{"compound": "Y4Pt3Si", "space_group": "Pmm2", "method": "r2SCAN meta-GGA", "unscreened plasma frequency [eV]": 3.45, "root-mean-square Fermi velocity [×10⁵ m/s]": 4.05, "figure of merit ρ_0λ [×10⁻¹⁶ Ω m²]": 19.0, "lowest free-carrier plasma energy [eV]": 1.86, "largest principal plasma frequency [eV]": 4.09, "ρ_0λ along the best axis [×10⁻¹⁶ Ω m²]": 14.0}
{"compound": "Zr6RuBi2", "space_group": "P-62m, #189", "method": "r2SCAN meta-GGA", "unscreened plasma frequency [eV]": 2.93, "root-mean-square Fermi velocity [×10⁵ m/s]": 2.90, "figure of merit ρ_0λ [×10⁻¹⁶ Ω m²]": 18.2, "lowest free-carrier plasma energy [eV]": 1.83, "largest principal plasma frequency [eV]": 4.36, "ρ_0λ along the best axis [×10⁻¹⁶ Ω m²]": 8.77}
{"compound": "La3Fe7Al2", "space_group": "R-3m, #166", "method": "r2SCAN meta-GGA", "unscreened plasma frequency [eV]": 1.63, "root-mean-square Fermi velocity [×10⁵ m/s]": 1.59, "figure of merit ρ_0λ [×10⁻¹⁶ Ω m²]": 32.4, "lowest free-carrier plasma energy [eV]": 1.60, "largest principal plasma frequency [eV]": 1.70, "ρ_0λ along the best axis [×10⁻¹⁶ Ω m²]": 30.6}
{"compound": "Sc13Ni6In", "space_group": "R-3m, #166", "method": "r2SCAN meta-GGA", "unscreened plasma frequency [eV]": 1.52, "root-mean-square Fermi velocity [×10⁵ m/s]": 1.34, "figure of merit ρ_0λ [×10⁻¹⁶ Ω m²]": 31.3, "lowest free-carrier plasma energy [eV]": 1.12, "largest principal plasma frequency [eV]": 1.68, "ρ_0λ along the best axis [×10⁻¹⁶ Ω m²]": 25.9}
{"compound": "Mn3Ir5", "space_group": "Cmmm, #65", "method": "r2SCAN meta-GGA", "unscreened plasma frequency [eV]": 4.69, "root-mean-square Fermi velocity [×10⁵ m/s]": 3.93, "figure of merit ρ_0λ [×10⁻¹⁶ Ω m²]": 9.90, "lowest free-carrier plasma energy [eV]": 4.30, "largest principal plasma frequency [eV]": 4.97, "ρ_0λ along the best axis [×10⁻¹⁶ Ω m²]": 8.48}
{"compound": "Mn6O5F7", "space_group": "P1", "method": "r2SCAN+U", "unscreened plasma frequency [eV]": 0.62, "root-mean-square Fermi velocity [×10⁵ m/s]": 1.44, "figure of merit ρ_0λ [×10⁻¹⁶ Ω m²]": 195, "lowest free-carrier plasma energy [eV]": 0.44, "largest principal plasma frequency [eV]": 0.79, "ρ_0λ along the best axis [×10⁻¹⁶ Ω m²]": 131}
{"compound": "RhAu2Zn", "space_group": "P4/mmm, #123", "method": "r2SCAN meta-GGA", "unscreened plasma frequency [eV]": 5.61, "root-mean-square Fermi velocity [×10⁵ m/s]": 5.99, "figure of merit ρ_0λ [×10⁻¹⁶ Ω m²]": 10.1, "lowest free-carrier plasma energy [eV]": 5.34, "largest principal plasma frequency [eV]": 5.73, "ρ_0λ along the best axis [×10⁻¹⁶ Ω m²]": 10.1}
{"compound": "SrRhSn3", "space_group": "I4mm, #107", "method": "r2SCAN meta-GGA", "unscreened plasma frequency [eV]": 3.86, "root-mean-square Fermi velocity [×10⁵ m/s]": 6.46, "figure of merit ρ_0λ [×10⁻¹⁶ Ω m²]": 22.1, "lowest free-carrier plasma energy [eV]": 3.55, "largest principal plasma frequency [eV]": 4.42, "ρ_0λ along the best axis [×10⁻¹⁶ Ω m²]": 17.1}
{"compound": "YPt2Al3", "space_group": "C2/m, #12", "method": "r2SCAN meta-GGA", "unscreened plasma frequency [eV]": 4.11, "root-mean-square Fermi velocity [×10⁵ m/s]": 5.25, "figure of merit ρ_0λ [×10⁻¹⁶ Ω m²]": 16.2, "lowest free-carrier plasma energy [eV]": 3.11, "largest principal plasma frequency [eV]": 5.49, "ρ_0λ along the best axis [×10⁻¹⁶ Ω m²]": 9.63}
{"compound": "In2GaSn", "space_group": "P4/mmm, #123", "method": "r2SCAN meta-GGA", "unscreened plasma frequency [eV]": 9.61, "root-mean-square Fermi velocity [×10⁵ m/s]": 14.0, "figure of merit ρ_0λ [×10⁻¹⁶ Ω m²]": 7.90, "lowest free-carrier plasma energy [eV]": 9.27, "largest principal plasma frequency [eV]": 9.78, "ρ_0λ along the best axis [×10⁻¹⁶ Ω m²]": 7.72}
{"compound": "ScCuGe", "space_group": "P-62m, #189", "method": "r2SCAN meta-GGA", "unscreened plasma frequency [eV]": 1.84, "root-mean-square Fermi velocity [×10⁵ m/s]": 3.75, "figure of merit ρ_0λ [×10⁻¹⁶ Ω m²]": 56.0, "lowest free-carrier plasma energy [eV]": 1.47, "largest principal plasma frequency [eV]": 2.42, "ρ_0λ along the best axis [×10⁻¹⁶ Ω m²]": 34.5}
{"compound": "TiMoGe4", "space_group": "Cmmm, #65", "method": "r2SCAN meta-GGA", "unscreened plasma frequency [eV]": 4.69, "root-mean-square Fermi velocity [×10⁵ m/s]": 5.93, "figure of merit ρ_0λ [×10⁻¹⁶ Ω m²]": 14.0, "lowest free-carrier plasma energy [eV]": 4.18, "largest principal plasma frequency [eV]": 5.14, "ρ_0λ along the best axis [×10⁻¹⁶ Ω m²]": 11.9}
{"compound": "Hf5Sn2C3", "space_group": "R-3m", "method": "r2SCAN meta-GGA", "unscreened plasma frequency [eV]": 4.75, "root-mean-square Fermi velocity [×10⁵ m/s]": 7.59, "figure of merit ρ_0λ [×10⁻¹⁶ Ω m²]": 17.2, "lowest free-carrier plasma energy [eV]": 3.04, "largest principal plasma frequency [eV]": 5.40, "ρ_0λ along the best axis [×10⁻¹⁶ Ω m²]": 13.6}
{"compound": "Cs3PaPu2Se6", "space_group": "C2/m, #12", "method": "r2SCAN+rVV10", "unscreened plasma frequency [eV]": 0.42, "root-mean-square Fermi velocity [×10⁵ m/s]": 0.47, "figure of merit ρ_0λ [×10⁻¹⁶ Ω m²]": 152, "lowest free-carrier plasma energy [eV]": 0.26, "largest principal plasma frequency [eV]": 0.51, "ρ_0λ along the best axis [×10⁻¹⁶ Ω m²]": 106}
{"compound": "TiFeCo2Ir2Al2", "space_group": "P-4m2, #115", "method": "r2SCAN meta-GGA", "unscreened plasma frequency [eV]": 3.17, "root-mean-square Fermi velocity [×10⁵ m/s]": 5.11, "figure of merit ρ_0λ [×10⁻¹⁶ Ω m²]": 26.9, "lowest free-carrier plasma energy [eV]": 1.99, "largest principal plasma frequency [eV]": 3.61, "ρ_0λ along the best axis [×10⁻¹⁶ Ω m²]": 21.4}
{"compound": "Sr2Rh5B4", "space_group": "Fmmm, #69", "method": "r2SCAN meta-GGA", "unscreened plasma frequency [eV]": 3.27, "root-mean-square Fermi velocity [×10⁵ m/s]": 3.70, "figure of merit ρ_0λ [×10⁻¹⁶ Ω m²]": 19.7, "lowest free-carrier plasma energy [eV]": 3.08, "largest principal plasma frequency [eV]": 3.41, "ρ_0λ along the best axis [×10⁻¹⁶ Ω m²]": 17.9}
{"compound": "LaPd2Bi", "space_group": "Pmmn, #59", "method": "r2SCAN meta-GGA", "unscreened plasma frequency [eV]": 2.89, "root-mean-square Fermi velocity [×10⁵ m/s]": 6.14, "figure of merit ρ_0λ [×10⁻¹⁶ Ω m²]": 38.4, "lowest free-carrier plasma energy [eV]": 1.90, "largest principal plasma frequency [eV]": 3.38, "ρ_0λ along the best axis [×10⁻¹⁶ Ω m²]": 28.3}
{"compound": "CaPt3Si", "space_group": "I4mm", "method": "r2SCAN meta-GGA", "unscreened plasma frequency [eV]": 3.18, "root-mean-square Fermi velocity [×10⁵ m/s]": 5.74, "figure of merit ρ_0λ [×10⁻¹⁶ Ω m²]": 31.4, "lowest free-carrier plasma energy [eV]": 3.16, "largest principal plasma frequency [eV]": 3.22, "ρ_0λ along the best axis [×10⁻¹⁶ Ω m²]": 29.5}
{"compound": "ScRu2Ga", "space_group": "P4/mmm, #123", "method": "r2SCAN meta-GGA", "unscreened plasma frequency [eV]": 5.66, "root-mean-square Fermi velocity [×10⁵ m/s]": 4.80, "figure of merit ρ_0λ [×10⁻¹⁶ Ω m²]": 8.13, "lowest free-carrier plasma energy [eV]": 5.61, "largest principal plasma frequency [eV]": 5.75, "ρ_0λ along the best axis [×10⁻¹⁶ Ω m²]": 8.07}
{"compound": "Zr3MnRh2", "space_group": "P4/mmm, #123", "method": "r2SCAN meta-GGA", "unscreened plasma frequency [eV]": 4.07, "root-mean-square Fermi velocity [×10⁵ m/s]": 3.98, "figure of merit ρ_0λ [×10⁻¹⁶ Ω m²]": 12.6, "lowest free-carrier plasma energy [eV]": 1.62, "largest principal plasma frequency [eV]": 4.85, "ρ_0λ along the best axis [×10⁻¹⁶ Ω m²]": 9.07}
{"compound": "Hf2TaZn", "space_group": "P4/mmm", "method": "r2SCAN meta-GGA", "unscreened plasma frequency [eV]": 5.02, "root-mean-square Fermi velocity [×10⁵ m/s]": 4.44, "figure of merit ρ_0λ [×10⁻¹⁶ Ω m²]": 9.20, "lowest free-carrier plasma energy [eV]": 2.74, "largest principal plasma frequency [eV]": 5.84, "ρ_0λ along the best axis [×10⁻¹⁶ Ω m²]": 6.89}
{"compound": "Ca3Co4Ga2", "space_group": "C2/m, #12", "method": "r2SCAN meta-GGA", "unscreened plasma frequency [eV]": 3.26, "root-mean-square Fermi velocity [×10⁵ m/s]": 4.66, "figure of merit ρ_0λ [×10⁻¹⁶ Ω m²]": 25.5, "lowest free-carrier plasma energy [eV]": 1.62, "largest principal plasma frequency [eV]": 4.78, "ρ_0λ along the best axis [×10⁻¹⁶ Ω m²]": 12.8}
{"compound": "rock-salt HoSe", "space_group": "Fm-3m", "method": "r2SCAN meta-GGA", "unscreened plasma frequency [eV]": 6.79, "root-mean-square Fermi velocity [×10⁵ m/s]": 9.31, "figure of merit ρ_0λ [×10⁻¹⁶ Ω m²]": 10.5}
{"compound": "CsAgCl3", "space_group": "I4/mmm, #139", "method": "r2SCAN+rVV10", "unscreened plasma frequency [eV]": 2.20, "root-mean-square Fermi velocity [×10⁵ m/s]": 5.39, "figure of merit ρ_0λ [×10⁻¹⁶ Ω m²]": 57.5, "lowest free-carrier plasma energy [eV]": 1.70, "largest principal plasma frequency [eV]": 2.41, "ρ_0λ along the best axis [×10⁻¹⁶ Ω m²]": 46.9}